Simulation summary

According to PBEsol+SOC, the (111) surface of Ti6Ga2C [Fm-3m] (4.7 Å film) has a surface energy of 2.04 J m⁻².